crystal	space group	method	result
NaLi3Cl2I2	C2, no. 5	WC	calculated minimum direct band gap 4.112 eV
Zr3W3Ge2Si	P-62m	DFT (PBEsol)	density of electronic states g(E) within roughly 0.2 eV on either side of the Fermi level 0.980 states/eV per atom; Voigt–Reuss–Hill shear modulus 90.95 GPa; Hill-averaged Young's modulus 235.9 GPa; second-order elastic constant C11 310.0 GPa; second-order elastic constant C12 139.5 GPa; second-order elastic constant C13 149.3 GPa
SmYO2Br2	Imma	rVV10	cell volume per atom 20.8 Å^3/atom
Cd2HgZnTe4	Pm, no. 6	r2SCAN meta-GGA	average distance from Cd to its 4 nearest neighbors 2.822 Å; average distance from Hg to its 4 nearest neighbors 2.840 Å